N_O (site 4 of 4) in tetragonal Ba2V5O9 [#123] (1/18 substitution) was studied in r2SCAN meta-GGA, where its energy of substitution equals 3.05 eV.